Calculated properties

Al2Y (space group Fd-3m), Al on Y's site paired with one Y vacancy by DFT-PBEsol (remark: not checked against measurements) -> pair binding energy for Y vacancy and Al on Y's site (positive means attraction) -0.10 eV